Calculated properties

formula; space group; case; functional; remark; electron affinity [eV]
InAl3N2As2; P3m1; (11-20) surface, 9.1 Å film; r2SCAN meta-GGA; -; 4.48
NbSe2I2; #12; 2D form, 2L; TASK; -; 3.74
francium palladium hydride (Fr2PdH6); #225; (110) surface plane, 6.4 Å thick layer; r2SCAN meta-GGA; -; 1.10
KSnH; P21/m; (010) surface, 6.9 Å film; DFT (PBEsol); -; 1.65
KHI2; #140; (100) surface plane, 7.9 Å thick layer; r2SCAN meta-GGA; -; 1.82
Hf3ZrS2Se6; -; neutral Hf vacancy (site 3 of 3) in a sheet, 36-atom cell; r2SCAN meta-GGA; -; 4.88
sodium cadmium arsenide (Na4CdAs2); #166; (11-20) surface plane, 5.1 Å thick layer; HISS; -; 2.23
Ce2N2Se; #164; (10-11) surface plane, 12.1 Å thick layer; r2SCAN meta-GGA; -; 1.69
K2RuCl4Br2; I4/mmm; (100) surface, 10.4 Å film; r2SCAN meta-GGA; -; 5.89
dittmarite-type KH2MnPO5; -; (100) surface plane, 5.7 Å thick layer; DFT (PBEsol); not the ground state; 2.41
platinum tin molybdenum sulfide (PtSnMoS6); #149; 2D form, 2L; HLE17; -; 6.94
indium niobate; #13; (001) surface plane, 5.1 Å thick layer; optB86b-vdW; -; 4.41
tin diselenide; -; 2D form; r2SCAN meta-GGA; -; 5.24
distrontium cerate; #55; (100) surface plane, 6.1 Å thick layer; r²SCAN+D3(BJ); -; 2.51
Ag2TlAsS4; I222; (010) surface, 10.1 Å film; WC; -; 4.17
cadmium mercury telluride (CdHg2Te3); #22; (110) surface plane, 6.0 Å thick layer; r2SCAN meta-GGA; -; 4.18